First-principles data

Ru(0001), with a quarter layer of O in hcp hollows (2×2), C atom (bonded to 3 H and Zn; one of 2 alike) of intact adsorbed ZnMe2, coverage 0.99 per nm² by r²SCAN+rVV10 (remark: at best metastable, as a reacted form is lower) => minimum bond distance r_min(C–H) 1.09 Å, length of the longest carbon–hydrogen bond 1.12 Å, C-Zn bond distance 1.95 Å, height relative to the topmost heavy atom of the surface before adsorption 1.8 Å